Crystal & Symmetry & Case & Method & Remark & Result & measured \\
\hline
SnIr4Mg3 & I4/mmm, no. 139 & elements: metals & r2SCAN & - & formation energy of the most stable exchange antisite pair 0.06 eV & - \\
thortveitite-type indium pyrosilicate & - & V_O^0, O-rich conditions & r2SCAN & - & E_form 5.4 eV & - \\
In3Pd12Ta (010) & Cmmm, no. 65 & - & r2SCAN & - & surface energy γ 1.4 J/m^2 & - \\
TaNb2B4 & Immm & (001) surface & r2SCAN & - & H2O adsorption energy ΔE_ads in the molecular state from r2SCAN -0.88 eV & - \\
Ir3Zr5Y2 & Cmc21, no. 36 & - & r2SCAN & - & magnetic moment per atom 0.0 Bohr magnetons per atom & - \\
V2TiBaO8 & P-3m1, no. 164 & - & r2SCAN & - & formation enthalpy -3.0 eV per atom & - \\
Ga3CuMg3 & Imm2, no. 44 & - & r2SCAN & - & magnetic moment per atom 0.0 Bohr magnetons per atom & - \\
Ga9Rh3Sr2 & C2/c, no. 15 & - & r2SCAN & - & volumetric mass density 7.49 g/cm3; decomposition energy (negative if stable) 13 meV per atom; cohesive energy Ec 3.85 eV per atom; DOS at the Fermi level 0.35 per eV per atom & - \\
Ga3MgTb (112) & I-4m2, no. 119 & - & r2SCAN & - & workfunction 3.9 eV & - \\
LuCaNaF6 & Imm2, no. 44 & - & HSE06 & - & computed minimum direct band gap 9.09 eV; computed band gap including spin-orbit coupling 9.01 eV & - \\
Cu2Rh & P-3m1, no. 164 & - & r2SCAN & - & bulk modulus K 197 GPa & - \\
ordered Sc1.5In0.5N & P63/mmc, no. 194 & - & r2SCAN & - & formation energy of the most stable exchange antisite pair 4.06 eV & - \\
Co13Fe2 & C2/m, no. 12 & - & r2SCAN & - & magnetic moment per atom 2.0 Bohr magnetons per atom & - \\
Ag2S3 & Fdd2, no. 43 & - & HSE06 & - & computed band gap 1.7 eV & - \\
Zn2Rb2O3 & C2/m, no. 12 & - & r2SCAN & - & magnetic moment per atom 0.0 Bohr magnetons per atom & - \\
PdSrF4 & I4/mcm, no. 140 & - & r2SCAN+rVV10 & - & shear modulus of elasticity 24 GPa; Young's modulus 65 GPa & - \\
Zr2CTe & P63/mmc, no. 194 & - & r2SCAN & - & surface energy for the energetically favored orientation and termination 0.92 J/m^2; work function of the most stable termination of the lowest-energy surface 5.15 eV & - \\
Sb3O2F5 (010) & P2/c, no. 13 & - & r2SCAN+rVV10 & - & ionization energy 6.9 eV & - \\
chalcopyrite copper thiogallate & - & spin polarization neglected & r2SCAN & - & volumetric mass density 4.41 g/cm3; cohesive energy Ec 3.87 eV per atom & CuGaS2 (gallite, I-42d): density 4.35 g/cm³ (calculated from X-ray cell) \\
La3Al4Si6 & P-3m1 & - & r2SCAN & - & computed band gap 0.0 eV & - \\
Zr6P2O & C2/m, no. 12 & - & r2SCAN & - & volumetric mass density 6.49 g/cm3; decomposition energy (negative if stable) 24 meV per atom; cohesive energy Ec 6.29 eV per atom; DOS at the Fermi level 0.52 per eV per atom & - \\
Y3C & C2/m, no. 12 & - & optB86b-vdW & - & magnetic moment per atom 0.0 Bohr magnetons per atom & - \\
MoSi8As7S8 & P1, no. 1 & - & r2SCAN+rVV10 & the magnetic order is undecided & magnetic moment per atom 0.1 Bohr magnetons per atom & - \\
MgSi (010) & Cmcm, no. 63 & - & r2SCAN & on (010), next to Mg and Si & r2SCAN activation energy for H2 dissociation from the gas phase 1.05 eV; ETS(H2 dissociation, r²SCAN) 1.05 eV; DFT-r2SCAN energy of side-by-side H2 dissociation products 0.56 eV & - \\